Compound  Functional  Ta-N distance in the transition state (breaking bond) [Å]  Magnitude of the transition state's imaginary frequency (rigid slab) [cm-1]  Net Bader charge on the adsorbate in the transition state [e]  Zero-point correction to the forward barrier [eV]
the reaction Ta(CH3)2(NH)Cl* → Ta(CH3)2Cl* + NH* on N-terminated ε-TaN(10-11)  rev-vdW-DF2  2.60  203  -0.69  -0.03